When monoclinic Hf₅Te (No. 12) is calculated with DFT (r2SCAN), the shear modulus G is 37 GPa and the Young's modulus is 100 GPa. When V2Rh5Ge (P4/mmm) is calculated with DFT (r2SCAN), the shear modulus G is 99 GPa and the Young's modulus is 262 GPa.